Simulation summary

a +1.5%-strained silver (111) surface with adsorbed O atoms was studied in PET-MAD (a learned potential), where its O adsorption energy at 1/4 ML coverage equals -1.52 eV, its E_ads(O) from 1/4 to 1/2 ML equals -0.314 eV, its adsorption energy E_ads of the O added between 1/2 and 1 ML equals 1.02 eV and its wavenumber of the perpendicular mode of adsorbed O at 1/4 ML equals 352 cm-1.
O adsorbed on monolayer Ni on Cu(111) under -2% strain was studied in HSE06 (our DFT code), where its O adsorption energy at 1/4 ML coverage equals -2.20 eV and its ΔWF at 1/4 ML coverage equals 0.83 eV.
the Σ11(113) Cu GB co-doped with S at the large-volume substitutional site and C at interstitial position 2 was studied in LDA (SIESTA, on a learned potential's structure, single-ζ), where its resistance-area product equals 0.9775 fΩ m².
the F-decorated Rh Σ5(210) grain boundary (one F atom in each of interstitial voids 1 and 2) was studied in r2SCAN (CP2K, on a learned potential's structure), where its resistance-area product equals 1.159 fΩ m².